DFT results

Compound & Symmetry & System & Method & Remark & Surface energy [J/m²] \\
\hline
tetragonal NiS (nickel monosulfide) & P4_2/m & (121) surface, without spin polarization & r2SCAN meta-GGA & - & 0.8 \\
(110)-oriented orthorhombic intermetallic Ho3Pt surface & Pnma & - & r2SCAN meta-GGA & - & 1.2 \\
(11-21)-oriented hexagonal Zr3Os3GeP2 surface & P-62m & - & r2SCAN meta-GGA & - & 1.9 \\
tetragonal LaVO4 (lanthanum orthovanadate) & I4_1/a & (112) surface & r2SCAN meta-GGA & - & 0.8 \\
Ca3V2O8 & C2/m & (31-1) surface & r2SCAN meta-GGA & - & 0.7 \\
orthorhombic manganese palladium germanide (MnPdGe) & Ima2 & (110) surface & r2SCAN meta-GGA & - & 1.1 \\
ZnTa3S6 & P21/m & (13-1) surface & DFT (PBEsol) & - & 0.4 \\
hexagonal indium gallium telluride (InGaTe2) & P6_3mc & (0001) surface & r2SCAN meta-GGA & - & 0.0 \\
(001)-oriented monoclinic CsHf2Te3Se surface & P2_1/m & - & r2SCAN+rVV10 & - & 0.3 \\
tetragonal iron nitride (Fe4N3) & I4/mmm & (001) surface & r2SCAN meta-GGA & - & 1.1 \\
(100)-oriented monoclinic BaSrTi2Si2O10 surface & Pc & - & r2SCAN meta-GGA & - & 0.4 \\
monoclinic SbSeBr (antimony selenide bromide) & P2_1/m & (001) surface & r2SCAN+D4 & - & 0.2 \\
(210)-oriented cubic Na16W7TeO32 surface & P-43m & - & r2SCAN meta-GGA & - & 0.7 \\
monoclinic calcium cobalt oxide (CaCo2O4) & P2/m & (10-2) surface, without spin polarization & r2SCAN+rVV10 & - & 1.9 \\
(11-23)-oriented rhombohedral KAg3GaTa3O12 surface & R-3m & - & r2SCAN meta-GGA & perhaps lowered by a distortion & 0.3 \\
rhombohedral lanthanum silicide (La3Si2) & R-3 & (10-10) surface & r2SCAN meta-GGA & - & 0.8 \\